According to PBE0-D3(BJ), the gas-phase reaction V(NHMe)4 → VH(NHMe)3 + HN=CH2 (remark: not checked against measurements) has a reaction enthalpy at 298 K of 214.3 kJ/mol and a reaction entropy at 298 K and 1 bar of 188 J/(mol K).

At the ωB97M(2)//PBE0-D3(BJ) level, the gas-phase reaction Rh(thd)(C2H4)2 + NH3 → Rh(NH2)(C2H4)2 + Hthd (thd: 2,2,6,6-tetramethyl-3,5-heptanedionato) (remark: not checked against measurements) shows a reaction enthalpy at 298 K of 180.7 kJ/mol.

At the r2SCAN-D4//PBE0-D3(BJ) level, the gas-phase reaction AlH(CH3)Cl → Al(CH3) + HCl (remark: the same calculation in ωB97M-V missed its lab check) shows a reaction enthalpy at 298 K of 292.1 kJ/mol.

At the PBE0-D3(BJ) level, the gas-phase reaction Ti(OiPr)4 + NH3 → Ti(NH2)(OiPr)3 + iPrOH (remark: not checked against measurements) shows a reaction enthalpy at 298 K of 74.3 kJ/mol and a reaction entropy at 298 K and 1 bar of 55 J/(mol K).

According to CCSD(T)//PBE0-D3(BJ), the gas-phase reaction In(OiPr)3 → InH(OiPr)2 + Me2CO (remark: not checked against measurements) has a reaction enthalpy at 298 K of 77.4 kJ/mol.

According to r2SCAN-D4//PBE0-D3(BJ), the gas-phase reaction Al(CH3CH(CH2)CH3)F2 → AlF2 + CH3CH(CH2)CH3 (remark: not checked against measurements) has a reaction enthalpy at 298 K of 311.7 kJ/mol.

According to CCSD(T)//ωB97X-D3(BJ), the abstraction IrF6(g) + SiCl3(g) → IrF5(g) + SiCl3F(g) (remark: the same calculation in ωB97M-V missed its lab check on transition metals' reaction enthalpies; a ground state's spin is unsure; strong spin-orbit coupling is left out) has an enthalpy of reaction at 298 K of -334.0 kJ/mol.

At the ωB97M(2)//PBE0-D3(BJ) level, the gas-phase reaction CH3N(CH3)CHCHN(CH3)CH3 → 2 CH3N(CH)CH3 (remark: not checked against measurements) shows a reaction enthalpy at 298 K of 355.3 kJ/mol.

According to ωB97M-V//PBE0-D3(BJ), the gas-phase reaction Nb(OMe)5 + H2O → Nb(OH)(OMe)4 + MeOH (remark: not checked against measurements) has a reaction enthalpy at 298 K of 5.4 kJ/mol, a ΔG_r at 298 K and 1 bar of 3 kJ/mol, a ΔG_r at 500 K and 1 bar of 0.0 kJ/mol and a ΔG_r at 700 K and 1 bar of -3 kJ/mol.

According to ωB97M-V//ωB97X-D3(BJ), the gas-phase reaction HfCp2Cl2 + SiH3NHSiH3 → Hf(N(SiH3)2)Cp2Cl + HCl (second reactant: a molecular model of an imide bridge; surface modeled: silicon nitride) (remark: not checked against measurements) has an enthalpy of reaction at 298 K of 79.5 kJ/mol, a reaction Gibbs free energy (T = 100 °C, p = 1 bar) of 98.0 kJ/mol, a reaction Gibbs free energy (T = 200 °C, p = 1 bar) of 102.7 kJ/mol, a reaction Gibbs free energy (T = 300 °C, p = 1 bar) of 107.2 kJ/mol and a reaction Gibbs free energy (T = 400 °C, p = 1 bar) of 111.6 kJ/mol.

At the CCSD(T)//PBE0-D3(BJ) level, the gas-phase reaction AlH3 + H2O → AlH2(OH) + H2 (remark: not checked against measurements) shows a reaction enthalpy at 298 K of -130.4 kJ/mol.

According to ωB97M-V//ωB97X-D3(BJ), the gas-phase reaction Si(CH3)3(OCH3) + Si(NH2)4 → Si(CH3)3(NH2) + Si(NH2)3(OCH3) (second reactant: a molecular model of an amino group; surface modeled: silicon nitride) (remark: not checked against measurements) has an enthalpy of reaction at 298 K of 2.9 kJ/mol, a reaction Gibbs free energy (T = 100 °C, p = 1 bar) of -7.7 kJ/mol, a reaction Gibbs free energy (T = 200 °C, p = 1 bar) of -10.5 kJ/mol, a reaction Gibbs free energy (T = 300 °C, p = 1 bar) of -13.3 kJ/mol and a reaction Gibbs free energy (T = 400 °C, p = 1 bar) of -16.1 kJ/mol.

At the rev-vdW-DF2//PBE0-D3(BJ) level, the gas-phase reaction RhCl(PF3)2 → Rh(PF3)2 + Cl (remark: not checked against measurements) shows a reaction enthalpy at 298 K of 367.0 kJ/mol.

According to r2SCAN-D4//ωB97X-D3(BJ), the abstraction NbBr5(g) + SiH3(g) → NbBr4(g) + SiH3Br(g) (remark: the same calculation in ωB97M-V missed its lab check on transition metals' reaction enthalpies) has an enthalpy of reaction at 298 K of -146.4 kJ/mol.

At the r2SCAN-D4//ωB97X-D3(BJ) level, the abstraction BCl3(g) + CH3(g) → BCl2(g) + CH3Cl(g) shows an enthalpy of reaction at 298 K of 146.8 kJ/mol.

At the ωB97M-V//ωB97X-D3(BJ) level, the gas-phase protolysis Ir(acac)(CO)2 + CH3OH → Ir(CH3O)(CO)2 + Hacac (Hacac: acetylacetone (enol), acac: acetylacetonate) (remark: this method missed its lab check on transition metals' reaction enthalpies) shows an enthalpy of reaction at 298 K of 148.5 kJ/mol, a reaction Gibbs free energy (T = 100 °C, p = 1 bar) of 133.7 kJ/mol, a reaction Gibbs free energy (T = 200 °C, p = 1 bar) of 129.8 kJ/mol, a reaction Gibbs free energy (T = 300 °C, p = 1 bar) of 125.9 kJ/mol and a reaction Gibbs free energy (T = 400 °C, p = 1 bar) of 122.1 kJ/mol.

According to PBE0-D3(BJ)//ωB97X-D3(BJ), the gas-phase reaction Si(CH3)3(OCH3) + C6H5OH → Si(CH3)3(OC6H5) + CH3OH (second reactant: a molecular model of a phenolic hydroxyl; surface modeled: an oxidised carbon mask, or a resist) (remark: not checked against measurements) has an enthalpy of reaction at 298 K of 0.8 kJ/mol.

According to PBE0-D3(BJ)//ωB97X-D3(BJ), the gas-phase reaction HfCl4 + cyclo[OSiH2OSiH2OSiH2OSiH2] → Hf(OSiH2OSiH2OSiH2OSiH2Cl)Cl3 (second reactant: a molecular model of a siloxane ring of four Si; surface modeled: silica) (remark: not checked against measurements; the new group bends back onto the metal, which a surface may not allow) has an enthalpy of reaction at 298 K of -25.2 kJ/mol.

At the CCSD(T)//ωB97X-D3(BJ) level, the addition reaction MoOCl4 + CH3OH → Mo(CH3O)(OH)Cl4 in the gas phase (remark: not checked against measurements) shows an enthalpy of reaction at 298 K of 23.8 kJ/mol.

At the ωB97M-V//PBE0-D3(BJ) level, the gas-phase reaction Zn(OEt)2 + H2S → Zn(OEt)(SH) + EtOH (remark: not checked against measurements) shows a reaction enthalpy at 298 K of -59.4 kJ/mol, a ΔG_r at 298 K and 1 bar of -69 kJ/mol, a ΔG_r at 500 K and 1 bar of -76 kJ/mol and a ΔG_r at 700 K and 1 bar of -84 kJ/mol.

At the ωB97M-V//PBE0-D3(BJ) level, the gas-phase reaction GaMe2(tBu) → GaHMe2 + Me2C=CH2 (remark: not checked against measurements) shows a reaction enthalpy at 298 K of 81.8 kJ/mol, a ΔG_r at 298 K and 1 bar of 36 kJ/mol, a ΔG_r at 500 K and 1 bar of 4 kJ/mol and a ΔG_r at 700 K and 1 bar of -28 kJ/mol.

At the CCSD(T)//ωB97X-D3(BJ) level, the gas-phase formation of Rh(NH2NH)(PF3)2 and HCl from RhCl(PF3)2 and N2H4 by protonolysis (remark: the same calculation in ωB97M-V missed its lab check on transition metals' reaction enthalpies) shows an enthalpy of reaction at 298 K of -15.5 kJ/mol.

At the CCSD(T)//PBE0-D3(BJ) level, the gas-phase reaction CH3C(CH2)OH → CH2CCH2 + H2O (remark: not checked against measurements) shows a reaction enthalpy at 298 K of 116.0 kJ/mol.

At the ωB97M-V//PBE0-D3(BJ) level, the gas-phase reaction Ti(NHMe)(OMe)3 → TiH(OMe)3 + HN=CH2 (remark: not checked against measurements) shows a reaction enthalpy at 298 K of 186.1 kJ/mol, a ΔG_r at 298 K and 1 bar of 143 kJ/mol, a ΔG_r at 500 K and 1 bar of 111 kJ/mol and a ΔG_r at 700 K and 1 bar of 81 kJ/mol.

According to PBE0-D3(BJ)//ωB97X-D3(BJ), the homogeneous gas reaction in which CuI oxidatively adds HCl to afford CuHClI (remark: the same calculation in ωB97M-V missed its lab check on transition metals' reaction enthalpies; a species has a lower, rearranged form; the path may end in a higher isomer of the product; a species is a high-lying triplet, not what would really form) has an enthalpy of reaction at 298 K of 135.5 kJ/mol.

At the PW6B95-D3(BJ)//ωB97X-D3(BJ) level, the vapor-phase conversion of AlF3 and Al(C2H5)3 into Al(C2H5)F2 and Al(C2H5)2F by exchange of ligands (remark: not checked against measurements) shows an enthalpy of reaction at 298 K of -39.2 kJ/mol.

According to CCSD(T)//ωB97X-D3(BJ), the gas-phase reaction between HfI4 and SiCl2 yielding the insertion product Hf(SiCl2I)I3 (remark: the same calculation in ωB97M-V missed its lab check on transition metals' reaction enthalpies; the bond is only partly broken in the product) has an enthalpy of reaction at 298 K of -59.1 kJ/mol.

At the RPBE//PBE0-D3(BJ) level, the gas-phase reaction TiBr3 → TiBr2 + Br (remark: not checked against measurements) shows a reaction enthalpy at 298 K of 369.3 kJ/mol.

At the r2SCAN-D4//ωB97X-D3(BJ) level, the gas-phase ligand exchange TiI4 + Al(CH3)3 → Ti(CH3)I3 + Al(CH3)2I (remark: not checked against measurements) shows an enthalpy of reaction at 298 K of 0.7 kJ/mol.

At the ωB97M(2)//PBE0-D3(BJ) level, the gas-phase reaction B(OiPr)3 → BH(OiPr)2 + Me2CO (remark: not checked against measurements) shows a reaction enthalpy at 298 K of 172.4 kJ/mol.

According to PBE0-D3(BJ)//ωB97X-D3(BJ), the gas-phase oxidative addition CuCl + H2O → CuH(OH)Cl (remark: the same calculation in ωB97M-V missed its lab check on transition metals' reaction enthalpies; a species has a lower, rearranged form; a species is a high-lying triplet, not what would really form) has an enthalpy of reaction at 298 K of 223.5 kJ/mol.

At the PW6B95-D3(BJ)//ωB97X-D3(BJ) level, the gas-phase reaction HfCpCl3 + Si(OH)(OSiH3)3 → Hf(OSi(OSiH3)3)Cl3 + CpH (second reactant: a molecular model of a lone silanol; surface modeled: silica) (remark: not checked against measurements) shows an enthalpy of reaction at 298 K of 5.9 kJ/mol.